DFT results

monoclinic HfO$_{2}$, point defect C$_\text{i}$ by HSE06 -> d$_{NN}$(C–O) at q = +4 1.27 Å, d$_{NN}$(C–O) at q = +2 1.30 Å, d$_{NN}$(C–O) at q = +1 1.41 Å, d$_{NN}$(C–O) at q = 0 1.47 Å